Computed values

sapphire (Al₂O₃), La_Al-V_O complex, charge state +2
functional: DFT (r2SCAN)
remark: such values missed their lab check, which had only other elements
initial-state chemical shift of the aluminum 2p binding energy for one atom 2.0 Å from the centre of the defect, referenced to the perfect lattice: 0.86 eV
initial-state chemical shift of the aluminum 2p binding energy for one atom 2.8 Å from the centre of the defect, referenced to the perfect lattice: 0.57 eV
initial-state chemical shift of the aluminum 2p binding energy for one atom 3.4 Å from the centre of the defect, referenced to the perfect lattice: 0.95 eV
initial-state chemical shift of the aluminum 2p binding energy for one atom 4.3 Å from the centre of the defect, referenced to the perfect lattice: 0.74 eV